PBE gives GaAlNAs (P3m1) an average DOS within approximately ±0.4 eV of the Fermi level of 0.110 states/eV per atom. PBE+D4 gives a free-standing 2D crystal of stage-2 lithiated graphite (LiC12) (number of layers: 1) an average DOS within approximately ±0.2 eV of the Fermi level of 0.161 states/eV per atom.